First-principles data

Within r2SCAN+rVV10, a (110)-oriented half-Heusler VRuSb surface (10.6 Å slab) is found to have a conduction band minimum below the vacuum level of 4.35 eV.